{"compound": "In7NP6", "space_group": "Imm2, orthorhombic", "system": "neutral indium vacancy defect (Vac_In) (site 4 of 4), 28-atom cell", "method": "HSE12", "remark": "doubtful: the moment doesn't fit the electron count, so bands are partly filled on this k-mesh", "computed energy gap between occupied and unoccupied states [eV]": 0.000, "cell spin magnetic moment [Bohr magnetons]": 1.25, "maximum local spin moment [Bohr magnetons]": 0.618}